Calculated properties

| formula | space group | case | method | remark | result |
|---|---|---|---|---|---|
| ScAgGe | P-62m | Ga_Ge defect (next to 3 Ag and 6 Sc), on 1 of 9 sublattice sites | revTPSS | - | DOS near EF (about ±0.4 eV) 0.271 states/eV per atom |
| ordered Al0.5In0.3Ga0.2As | Pm | - | r2SCAN | - | average nearest-neighbor distance around In (CN = 4) 2.609 angstrom; average nearest-neighbor distance around Al (CN = 4) 2.467 angstrom |
| Au3CuSn4 | C2/m | - | PW91 | - | DOS near EF (about ±0.2 eV) 0.327 states/eV per atom |
| Ba2IrO4 | - | (001) surface slab, ~13 Å thick, indexed on the ordered crystal's axes, outermost Ba replaced by Pb | LDA | - | ⟨dNN⟩ 2.157 angstrom; vertical distance between the top and bottom atoms 10.37 angstrom; substituent–host NN distance in the slab 2.581 angstrom |
| Fe3Sn | Fm-3m | neutral Fe vacancy (next to 4 Fe and 4 Sn), 32-atom cell, Sn-rich | r2SCAN | doubtful: it includes the strain energy of another functional's geometry | ΔEf -0.28 eV |
| β-AgMgSb | - | Si_Sb defect, on 1 of 8 sublattice sites | revPBE | doubtful: it includes the strain energy of another functional's geometry | energy of substitution 1.04 eV |
| Sc3PO7 | R3m | - | PBEsol | - | unit-cell edge length a 8.290 angstrom; lattice constant c 7.200 angstrom |
| (0 0 1) orthorhombic manganese monophosphide surface | Pnma | t_film = 8.8 Å | PBEsol | doubtful: it includes the strain energy of another functional's geometry | specific surface energy 2.38 J/m² |
| Bi2Sb2PO4Cl | Cm | - | MACE-MPA-0 (machine-learned potential) | - | enthalpy of formation -1.03 eV per atom |
| HfZrGe2O8 | I-4 | - | PBEsol | - | calculated band gap 4.03 eV |
| Li3Bi | P63/mmc | (0001) surface, 4.3 Å film | PBE+D3(BJ) | doubtful: it includes the strain energy of another functional's geometry | specific surface energy 0.61 J/m² |
| CrCl3 | C2/m | sheet, 1 layer | LDA | - | magnetic moment per atom 0.75 μB/atom |
| 2H-WTe2 | P63/mmc | neutral Te vacancy, under -1.5% of biaxial strain in the (0001) plane, 24-atom cell | rev-vdW-DF2 | - | mean outward NN displacement Δr around the defect -0.195 angstrom; displacement d_max of the most displaced host atom 0.245 angstrom |
| Zr2TiC3 | Immm | - | PBE | - | DOS near EF (about ±0.4 eV) 0.169 states/eV per atom; Drude ħω_p (rms average over x, y and z) 3.228 eV; orientation-averaged ρλ product 28.90 10⁻¹⁶ Ω m²; ΔE_mix vs. Fm-3m ZrC and Fm-3m TiC 64.01 meV atom⁻¹ |
| Ba2ZrPbO6 | I4/m | - | SevenNet-l3i5+D3(BJ) (machine-learned potential) | - | modulus of rigidity (Hill average) 47.16 GPa; aggregate Young's modulus Y (VRH) 126.8 GPa; maximum phonon frequency at Γ (simulation cell) 722.0 cm^-1; ΔE_mix vs. I4/mcm BaPbO3 and I4/mcm BaZrO3 -10.97 meV atom⁻¹; polycrystalline Poisson's ratio ν (Hill average) 0.344; longitudinal acoustic velocity (polycrystalline average) 5.270 km/s |
| (0 1 0) InSn surface | C2/m | t_film = 5.1 Å | WC | doubtful | DOS near EF (about ±0.2 eV) 0.437 states/eV per atom |